Simulation summary

We ran HSE06 ΔSCF on r²SCAN+rVV10 geometries on a Cl atom (bonded to Al of the surface) of reacted HCl (split into Cl (on Al) and H (on O)) on amorphous Al2O3 with 7.2 OH per nm² (coverage 0.90 per nm²) (remark: not checked against measurements; one small patch, and a learned potential made the glass; the surface is metastable, as it has a lower form; other products may be lower) and found that its Cl 2p3/2 core-electron binding energy shift (ΔCEBE) relative to Cl bound to H in an isolated HCl molecule is -3.29 eV. When a Cl atom (in Cl3Si; bonded to Si; one of 2 alike) of reacted SiCl4 (split into Cl3Si (on Ni and Si) and Cl (on Si)) on bare NiSi(010), in the setting Pnma, whose b is the shortest axis (coverage 0.89 per nm²) is calculated with r²SCAN ΔSCF on r²SCAN+rVV10 geometries (remark: not checked against measurements; the thin slab distorts; the surface is metastable, as it has a lower form; other products may be lower), the BE(Cl 2p3/2) + Φ(adsorbate-free surface) − BE(Cl 2p3/2, Cl bonded to Si in SiCl4 gas) is -2.35 eV, the Cl 2p3/2 binding-energy shift excluding final-state relaxation, relative to Cl bound to Si in gaseous SiCl4 and aligned to the vacuum level by adding the adsorbate-free work function is -0.32 eV and the core-hole screening part of the Cl 2p3/2 CLS relative to Cl bonded to Si in an isolated SiCl4 molecule, with the pre-adsorption surface work function added to the binding energy is -2.03 eV. We ran r²SCAN ΔSCF on r²SCAN+rVV10 geometries on a Cl atom (bonded to Si of the surface) of the adsorbed product of the step HfCl4 → HfCl3* + Cl* on bare β-Si3N4(0001) (coverage 0.67 per nm²) (remark: not checked against measurements; the surface is metastable, as it has a lower form; the product may have lower forms) and found that its Cl 2p3/2 core-electron binding energy shift (ΔCEBE) relative to Cl bound to Hf in an isolated HfCl4 molecule is -1.82 eV, its initial-state term of ΔEB(Cl 2p3/2) relative to Cl attached to Hf in HfCl4 gas is -0.88 eV and its final-state component ΔE_final of the Cl 2p3/2 shift from Cl bonded to Hf in HfCl4 gas is -0.94 eV. We ran HSE06 ΔSCF on r²SCAN+rVV10 geometries on a Cl atom (bonded to Mo; one of 2 alike) of intact adsorbed MoO2Cl2 on fluorinated monoclinic HfO2(-111) with a surface F density of 18.3 × 10¹⁴ cm⁻² (0.76 nm⁻² coverage) (remark: not checked against measurements; the surface is metastable, as it has a lower form; a bond of the surface opens) and found that its Cl 2p3/2 core-electron binding energy shift (ΔCEBE) relative to Cl bound to Mo in an isolated MoO2Cl2 molecule is -0.39 eV. When a Cl atom (in C2H5Cl2HfO2; bonded to Hf; one of 2 alike) of the adsorbed product of the step O-HfCl3* + glycol → O-HfCl2(OCH2CH2OH)* + HCl (earlier: HfCl4 binds at O-H and loses Cl as HCl) on α-cristobalite SiO2(101) with 4.9 single silanols per nm² (coverage 0.61 per nm²) is calculated with r²SCAN ΔSCF on r²SCAN+rVV10 geometries (remark: not checked against measurements; the product may have lower forms), the Cl 2p3/2 core-electron binding energy shift (ΔCEBE) relative to Cl bound to Hf in an isolated HfCl4 molecule is -1.52 eV, the initial-state term of ΔEB(Cl 2p3/2) relative to Cl attached to Hf in HfCl4 gas is -0.96 eV and the final-state component ΔE_final of the Cl 2p3/2 shift from Cl bonded to Hf in HfCl4 gas is -0.56 eV. When a Cl atom (bonded to 2 Ir of the surface) of reacted SiCl4 (split into Cl3Si (on Ir and O) and Cl (on Ir)) on Ir(111) with one fcc-bound O atom per four top-layer Ir atoms (2×2 periodicity) (0.98 nm⁻² coverage) is calculated with PBEsol ΔSCF on r²SCAN+rVV10 geometries (remark: not checked against measurements; other products may be lower), the BE(Cl 2p3/2) + Φ(adsorbate-free surface) − BE(Cl 2p3/2, Cl bonded to Si in SiCl4 gas) is -2.72 eV. We ran RPBE ΔSCF on r²SCAN+rVV10 geometries on a Cl atom (bonded to Ta, and to Ru of the surface; one of 2 alike) of intact adsorbed TaCl5 on Ru(0001), with a quarter layer of O in hcp hollows (2×2) (coverage 0.99 per nm²) (remark: not checked against measurements) and found that its core-level shift (CLS) of Cl 2p3/2, after addition of the surface's pre-adsorption work function, with respect to Cl bonded to Ta and 2.32 Å from its heavy neighbour in the free TaCl5 molecule is -1.61 eV. We ran r²SCAN ΔSCF on r²SCAN+rVV10 geometries on a Cl atom (bonded to 2 Zr of the surface) of reacted Si2Cl6 (split into Cl4Si2 (on O and Zr) and 2 × Cl (on Zr)) on bare monoclinic ZrO2(-111) (coverage 0.75 per nm²) (remark: not checked against measurements; other products may be lower) and found that its Cl 2p3/2 core-electron binding energy shift (ΔCEBE) relative to Cl bound to Si in an isolated Si2Cl6 molecule is -3.20 eV, its initial-state term of ΔEB(Cl 2p3/2) relative to Cl attached to Si in Si2Cl6 gas is -1.66 eV and its final-state component ΔE_final of the Cl 2p3/2 shift from Cl bonded to Si in Si2Cl6 gas is -1.54 eV. We ran r²SCAN ΔSCF on r²SCAN+rVV10 geometries on a Cl atom (in AlCl2; bonded to Al; Cl-Al 2.07 Å) of reacted AlCl3 (split into AlCl2F (with F from the slab, on F) and Cl (on Si)) on Si(100)-(2×1) with two F atoms per dimer, one at each end (0.85 nm⁻² coverage) (remark: not checked against measurements; other products may be lower) and found that its Cl 2p3/2 core-electron binding energy shift (ΔCEBE) relative to Cl bound to Al in an isolated AlCl3 molecule is -1.29 eV, its initial-state term of ΔEB(Cl 2p3/2) relative to Cl attached to Al in AlCl3 gas is -0.12 eV and its final-state component ΔE_final of the Cl 2p3/2 shift from Cl bonded to Al in AlCl3 gas is -1.17 eV. We ran r²SCAN ΔSCF on r²SCAN+rVV10 geometries on a Cl atom (in Cl2OP; bonded to P, and to Cu of the surface) of reacted POCl3 (split into Cl2OP (on Cu) and Cl (on Cu)) on bare Cu(111) slab (1.14 nm⁻² coverage) (remark: not checked against measurements; other products may be lower) and found that its BE(Cl 2p3/2) + Φ(adsorbate-free surface) − BE(Cl 2p3/2, Cl bonded to P in POCl3 gas) is -3.61 eV, its Cl 2p3/2 binding-energy shift excluding final-state relaxation, relative to Cl bound to P in gaseous POCl3 and aligned to the vacuum level by adding the adsorbate-free work function is -0.59 eV and its core-hole screening part of the Cl 2p3/2 CLS relative to Cl bonded to P in an isolated POCl3 molecule, with the pre-adsorption surface work function added to the binding energy is -3.02 eV. We ran RPBE ΔSCF on r²SCAN+rVV10 geometries on a Cl atom (bonded to Ta, and to 2 Mo of the surface; one of 2 alike) of intact adsorbed TaCl5 on bare Mo(110) slab (0.89 nm⁻² coverage) (remark: not checked against measurements; at best metastable, as a reacted form is lower) and found that its core-level shift (CLS) of Cl 2p3/2, after addition of the surface's pre-adsorption work function, with respect to Cl bonded to Ta and 2.27 Å from its heavy neighbour in the free TaCl5 molecule is -2.49 eV. We ran r²SCAN ΔSCF on r²SCAN+rVV10 geometries on a Cl atom (bonded to Mo, and to Zn of the surface) of intact adsorbed MoO2Cl2 on InGaZnO4 (amorphous, bare surface) (0.86 nm⁻² coverage) (remark: not checked against measurements; one small patch, and a learned potential made the glass; partly dissociated, with a bond stretched by over 18%; at best metastable, as a reacted form is lower) and found that its Cl 2p3/2 core-electron binding energy shift (ΔCEBE) relative to Cl bound to Mo in an isolated MoO2Cl2 molecule is -1.18 eV, its initial-state term of ΔEB(Cl 2p3/2) relative to Cl attached to Mo in MoO2Cl2 gas is 0.16 eV and its final-state component ΔE_final of the Cl 2p3/2 shift from Cl bonded to Mo in MoO2Cl2 gas is -1.34 eV. We ran PBEsol ΔSCF on r²SCAN+rVV10 geometries on a Cl atom (in Cl4Ta; bonded to Ta) of reacted TaCl5 (split into Cl4Ta (on Si and Ti) and Cl (on Ti)) on bare C54-TiSi2(001) (coverage 0.64 per nm²) (remark: not checked against measurements; the thin slab distorts; the surface is metastable, as it has a lower form; other products may be lower) and found that its core-level shift (CLS) of Cl 2p3/2, after addition of the surface's pre-adsorption work function, with respect to the mean over the distinct Cl atoms bound to Ta in the free TaCl5 molecule is -3.28 eV. When a Cl atom (in ClMoO2; bonded to Mo) of reacted MoO2Cl2 (split into ClMoO2 (on Ge and Si) and Cl (on Si)) on bare Si0.5Ge0.5(100), with buckled dimers (p(2×2)) (coverage 0.82 per nm²) is calculated with PBEsol ΔSCF on r²SCAN+rVV10 geometries (remark: not checked against measurements; one random arrangement of the alloy; other products may be lower; less sure, as electrons probably drifted into a level that the hole pulls down), the Cl 2p3/2 core-electron binding energy shift (ΔCEBE) relative to Cl bound to Mo in an isolated MoO2Cl2 molecule is -2.62 eV. When a Cl atom (no bond to the surface; accepting 5 H bonds from N) of reacted HCl (split into Cl (with no bond to the surface) and H (on N)) on AlN(10-10) fully covered with Al-NH2 and N-H groups (one NH2 per top Al, one H per top N) (1.08 nm⁻² coverage) is calculated with PBEsol ΔSCF on r²SCAN+rVV10 geometries (remark: not checked against measurements; other products may be lower), the Cl 2p3/2 core-electron binding energy shift (ΔCEBE) relative to Cl bound to H in an isolated HCl molecule is -5.99 eV. When a Cl atom (bonded to Ta, and to 2 Rh of the surface; one of 2 alike) of intact adsorbed TaCl5 on bare Rh(111) (coverage 1.01 per nm²) is calculated with RPBE ΔSCF on r²SCAN+rVV10 geometries (remark: not checked against measurements), the core-level shift (CLS) of Cl 2p3/2, after addition of the surface's pre-adsorption work function, with respect to Cl bonded to Ta and 2.32 Å from its heavy neighbour in the free TaCl5 molecule is -1.72 eV. We ran r²SCAN ΔSCF on r²SCAN+rVV10 geometries on a Cl atom (bonded to Mo) of intact adsorbed MoO2Cl2 on bare CoSi2(111), ending in a Si-Co-Si trilayer (coverage 0.91 per nm²) (remark: not checked against measurements; partly dissociated, with a bond stretched by over 18%) and found that its BE(Cl 2p3/2) + Φ(adsorbate-free surface) − BE(Cl 2p3/2, Cl bonded to Mo in MoO2Cl2 gas) is -4.07 eV, its Cl 2p3/2 binding-energy shift excluding final-state relaxation, relative to Cl bound to Mo in gaseous MoO2Cl2 and aligned to the vacuum level by adding the adsorbate-free work function is -1.67 eV and its core-hole screening part of the Cl 2p3/2 CLS relative to Cl bonded to Mo in an isolated MoO2Cl2 molecule, with the pre-adsorption surface work function added to the binding energy is -2.40 eV. When a Cl atom (bonded to In) of intact adsorbed InCl3 on bare NiAl (110) substrate (1.08 nm⁻² coverage) is calculated with RPBE ΔSCF on r²SCAN+rVV10 geometries (remark: not checked against measurements; a charge-transfer final state, so the main line may lie higher), the BE(Cl 2p3/2) + Φ(adsorbate-free surface) − BE(Cl 2p3/2, Cl bonded to In in InCl3 gas) is -3.11 eV. When a Cl atom (bonded to Sn, and to Ru of the surface; Cl-Sn 2.73 Å, Cl-surface Ru 2.48 Å) of intact adsorbed SnCl4 on bare RuAl(110) (coverage 1.00 per nm²) is calculated with r²SCAN ΔSCF on r²SCAN+rVV10 geometries (remark: not checked against measurements; partly dissociated, with a bond stretched by over 18%; at best metastable, as a reacted form is lower), the BE(Cl 2p3/2) + Φ(adsorbate-free surface) − BE(Cl 2p3/2, Cl bonded to Sn in SnCl4 gas) is -3.62 eV, the Cl 2p3/2 binding-energy shift excluding final-state relaxation, relative to Cl bound to Sn in gaseous SnCl4 and aligned to the vacuum level by adding the adsorbate-free work function is -0.80 eV and the core-hole screening part of the Cl 2p3/2 CLS relative to Cl bonded to Sn in an isolated SnCl4 molecule, with the pre-adsorption surface work function added to the binding energy is -2.82 eV. When a Cl atom (bonded to Si, and to Mg of the surface; Cl-Si 2.13 Å, Cl-surface Mg 2.74 Å) of intact adsorbed Si2Cl6 on bare MgO (100) substrate (0.71 nm⁻² coverage) is calculated with HSE06 ΔSCF on r²SCAN+rVV10 geometries (remark: not checked against measurements; a bond of the surface opens), the Cl 2p3/2 core-electron binding energy shift (ΔCEBE) relative to Cl bound to Si in an isolated Si2Cl6 molecule is -2.46 eV.